DFT results

## a-Si3N4 surface bearing 4.3 NH2 groups and 4.3 NH groups per nm², SiH3Cl adsorbed, slab cell with a surface area of 1.16 nm²
rev-vdW-DF2//r²SCAN+rVV10 results
remark: not checked against measurements; one patch of a glass that a learned potential made; the slab has a lower form
molecular ΔE_ads (negative for binding): -0.80 eV

## gaseous MoMeF3, name: trifluoro(methyl)molybdenum
r²SCAN-D4//ωB97X-D3(BJ) results
remark: not checked against measurements
vertical ionization energy: 8.85 eV
adiabatic ionization energy: 8.52 eV
vertical electron affinity EA_v: 0.11 eV
adiabatic electron affinity EA_ad: 1.15 eV
vertical photodetachment energy of the anion: 2.09 eV

## elementary step CH3C(C)N* + * → CH2C(C)N* + H* on Al3Ta(110) with Al termination
harmonic transition-state theory on RPBE//rev-vdW-DF2 results
log10(k_f/s⁻¹) at 200 °C: -3.4
log10(k_f/s⁻¹) at 300 °C: -0.7
log10(k_f/s⁻¹) at 400 °C: 1.3
base-10 logarithm of the per-site reverse rate constant in s⁻¹ at 300 °C and unit coverages: 7.1

## 4H-SiC (space group No. 186), Ti–vacancy defect pair (Ti_{Si}–Vac_{C}), 4H polytype, charge +1, spin 1/2, on the hexagonal site of C and the quasi-cubic site of Si, about Cs symmetry, nucleus: Si with 3 C at 1.85 to 1.88 Å, 3.0 Å from the atom with the most spin, mean of 2 alike
r²SCAN on HSE06 geometries results
remark: the isotropic part lacks core polarization
isotropic hyperfine constant a(²⁹Si): -32.3 MHz
²⁹Si anisotropic hyperfine parameter b (with A∥ = a + 2b): -6.76 MHz

## the gas-phase reaction Si(CH3)3(N(CH3)2) + Si(OCH3)(OSiH3)3 → Si(CH3)3(OSi(OSiH3)3) + N(CH3)3, second reactant: a molecular model of a methoxy group; surface modeled: silica
ωB97M-V//ωB97X-D3(BJ) results
Eckart tunnelling factor κ at 100 °C for the highest TS: 1.3
Eckart tunnelling factor κ at 200 °C for the highest TS: 1.2
Eckart tunnelling factor κ at 300 °C for the highest TS: 1.1
Eckart tunnelling factor κ at 400 °C for the highest TS: 1.1

## amorphous InGaZnO4 of low density (5.24 g/cm³), O atom (neighbours Ga at 1.85 Å (which has 4 O), Ga at 1.85 Å (3 O), In at 2.25 Å (6 O), In at 2.47 Å (6 O); 2.79 Å from the defect) at an O vacancy holding two H (charge 0; as two H on metals; the missing O was bonded to 2 Ga and 1 Zn; nearest metals Ga at 1.9 Å, Zn at 2.1 Å, Ga at 2.2 Å, In at 3.4 Å and Ga at 3.7 Å)
r2SCAN results
remark: such values missed their lab check; a learned potential made the glass
C_Q (e²qQ/h) of ¹⁷O: -1.79 MHz
quadrupolar asymmetry parameter η_Q: 0.40

## amorphous SiO2 with 4.1 OH/nm², dicarbonyl(methylcyclopentadienyl)(nitrosyl)molybdenum adsorbed, slab cell with a surface area of 1.45 nm²
r²SCAN+rVV10 results
remark: one patch of a glass that a learned potential made; the slab has a lower form
shortest distance from the molecule's O to the surface's H: 1.76 Å
percentage elongation of the most stretched N-O bond of the adsorbate: 3 %
net Bader charge on the adsorbed molecule: 0.03 e

## the gas-phase dissociative ionization e⁻ + AsH2(SH) → AsH2 + SH⁺ + 2 e⁻
CCSD(T)//ωB97X-D3(BJ) results
remark: not checked against measurements
thermochemical threshold at 0 K: 12.85 eV

## baddeleyite (ZrO2), Mo on the Zr site (Mo_{Zr}), total magnetic moment 2 μB for q = 0 and 3 μB for q = -1
r2SCAN results
remark: such energies were too low in their lab check
vertical photoionization energy for electron emission from charge state -1: 2.07 eV

## (110) surface of molybdenum with a 2×1 superstructure of oxygen in threefold hollows at half-monolayer coverage, surface Mo atom (bonded to O and 10 Mo, and to S of the adsorbate; 1.1 Å below the adsorbate-free surface's top heavy atom) beside intact adsorbed HexSH, surface coverage 0.89 nm⁻²
r²SCAN+rVV10 results
remark: at best metastable, as a reacted form is lower
bonded Mo–O distance: 2.08 Å
minimum Mo–Mo bond length: 2.64 Å
length of the longest molybdenum–molybdenum bond: 3.20 Å
molybdenum–sulfur bond distance to the adsorbate: 2.43 Å

## amorphous HfO2 with 6.7 OH/nm², reaction O-H* + SiMe2(nBu)(NMe2) → O-SiMe2(nBu)* + HNMe2 (SiMe2(nBu)(NMe2) = butyl(dimethylamino)dimethylsilane), in-plane cell area 1.19 nm², pressure of the gas 10 Pa
transition-state theory on ωB97M-V//r²SCAN+rVV10 results
remark: r2SCAN+rVV10 missed its lab check on sticking probabilities; one patch of a glass that a learned potential made
log k_b (base 10, backward reaction, s⁻¹) at 250 °C: -6.3
log10 of the reaction probability at 250 °C: -6.7

## bond scission in cyclo[C(C(CH2)2)CH(O)CHC(CH)CHCH]* that forms cyclo[C(C(CH2)2)CH(O)CHC(C)CHCH]* and an adatom of H on Ru(0001)
r²SCAN+rVV10//rev-vdW-DF2 results
remark: the same calculation in rev-vdW-DF2 missed its lab check
activation barrier relative to the adsorbed reactant: 0.33 eV

## bilayer of a-Al2O3 on top of a-InGaZnO4, O atom (bonded to 1 H at 0.99 Å, 1 Ga at 1.90 Å and 1 Zn at 1.99 Å; bonded to the added H; 2.2 Å into the amorphous InGaZnO4 from the interface) at a Ga vacancy with added 2 H (charge +1; 2.0 Å into the amorphous InGaZnO4 from the interface) in a stack
r²SCAN ΔSCF on HSE06 geometries results
remark: atoms' shifts narrowly missed their lab check; one small model of the interface; includes a wider rearrangement of the stack; a lower structure may be missing
E_B(O 1s, with defect) − E_B(O 1s, same atom without defect): 1.87 eV

## amorphous Al2O3 sandwiched between TiN(001) electrodes with 5.2 additional O atoms/nm², O atom (bonded to 2 Al at 1.83 to 1.89 Å and 1 La at 2.39 Å; bonded to the added La; 4.2 Å into the amorphous Al2O3 from the electrode's outer plane) at La on Al's site (3.6 Å into the amorphous Al2O3 from the electrode's outer plane) in a stack
r²SCAN ΔSCF results
remark: atoms' shifts narrowly missed their lab check; one small model of the interface; the stack has a lower, rebuilt form; includes a wider rearrangement of the stack; atoms move off their sites; the shift's zero is unsure by a few tenths of an eV
O 1s CLS vs. the mean BE 3–5.5 Å from the metal in defect-free a-Al2O3: -0.91 eV

## Y + La system (two neutral atoms in free space), μ < 0 if La is δ−, lowest-energy electronic solution found
scalar-relativistic r²SCAN results
dipole moment at R = 0.8 Å: 0.62 D
dipole moment at R = 0.9 Å: 2.76 D
dipole moment at R = 1 Å: 3.53 D
dipole moment at R = 1.1 Å: 3.41 D
dipole moment at R = 1.2 Å: 2.25 D
dipole moment at R = 1.3 Å: 0.96 D

## reaction SiH3SiH2* → SiH3* + SiH2* on Mo/Si-terminated tetragonal MoSi2(110)
rev-vdW-DF2 results
TS bond distance of the cleaving Si–Si bond: 3.42 Å
TS imaginary mode frequency with a frozen slab (absolute value): 179 1/cm
q_ads(TS), net Bader charge: -0.46 e
ΔE_ZPE‡ for the forward reaction: -0.02 eV

## perovskite SrTiO3, (001) film at 0% biaxial strain, space group Cc
r²SCAN+rVV10 results
remark: not checked against measurements; its symmetry isn't settled
strain energy relative to the unstrained cell: 0.0 meV per formula unit
average in-plane stress (tensile positive): 0.1 GPa

## amorphous-phase Ru80N20, simulated melt quench, clamped nuclei
PBEsol + Kubo-Greenwood results
remark: the same calculation in r2SCAN missed its lab check on glasses; a learned potential made the glass
residual electrical resistivity ρ_res: 107 μΩ-cm

## Si-O bond breaking by acid hydrolysis (H3O⁺, aqueous) in the Si(OH)2F-OSiH3 cluster model of SiO2, microsolvated by 3 extra waters, 1 mol/L etchant, associative route
DLPNO-CCSD(T)/CBS//B3LYP-D4 plus ωB97M-V/SMD solvation results
remark: this method missed its lab check; probably too high, as the hydronium must stay beside the bond
Gibbs free energy of association of the separated reactants into the reactant complex at 25 °C: 35.1 kJ/mol
free-energy difference at 25 °C (first intermediate, an adduct, minus separated reactants): 66.5 kJ/mol
Gibbs free energy of TS2 (2 H transfers) relative to the separated reactants at 25 °C: 95.5 kJ/mol
G_rel of intermediate 2 (adduct, 25 °C, reference: reactants at infinite separation): 86.6 kJ/mol
ΔG‡ for Si-O bond cleavage via TS3 measured from the separated reactants at 25 °C: 87.3 kJ/mol
Gibbs free energy of the product complex relative to the separated reactants at 25 °C: 60.3 kJ/mol

## hydroxylated (0001) surface of α-Al2O3, carrying 15.3 bridging OH per nm², with 1.5 HF per nm² adsorbed, reaction HF(g) → HF(surface, split or whole), A = 1.37 nm² per surface cell
HSE06//r²SCAN+rVV10 results
remark: not checked against measurements; a rebuilt layer, which a real surface needn't reach
average reaction energy from zero to this coverage: -1.20 eV
average reaction energy from 0.7 per nm² to this coverage: -1.20 eV

## Si(111), with one F on each top Si atom, etch step (*Si)3Si• + SF6(g) → (*Si)3SiF + SF5(g) (the dangling bond taking F from SF6), 1.15 nm² cell
RPBE//r²SCAN+rVV10 results
remark: r2SCAN+rVV10 missed its lab check on barriers; semilocal DFT tends to lower or remove radicals' barriers
activation energy from the adsorbed state: 0.19 eV
TS energy relative to separated reactants: 0.32 eV
reverse reaction barrier with the products still adsorbed: 1.91 eV
max_(i<j) (E_j − E_i) along the reaction path, including desorption: 0.32 eV

## atomic F adsorbed on bare TiN(111), ending in Ti, coverage 1.08 per nm²
rev-vdW-DF2 results
remark: the same calculation in r2SCAN+rVV10 missed its lab check
energy of adsorption, negative when adsorption is favorable: -6.57 eV
adsorption energy with respect to 1/2 F2(g): -5.39 eV

## polar o-ZrO2 with 6.25% of the cations replaced by Ti, (111) film, +2% biaxial strain, Zr30Ti2O64 SQS cell, homogeneous polarization switching with polar and spacer layers interchanged
HSE06 on r²SCAN+rVV10 geometries results
calculated energy gap (at the transition state): 4.93 eV

## hexagonal ZnO (space group No. 186), (0001) intrinsic stacking fault with ...ABABCBCB... stacking, in-plane biaxial strain of +2% (positive = tensile), periodic array with 48 Å spacing
r2SCAN results
remark: not checked against measurements
calculated decrease in band gap: 0.041 eV
ΔE_v relative to the perfect crystal: 0.025 eV
conduction-band-edge shift with respect to the defect-free crystal, ΔE_CBM: -0.016 eV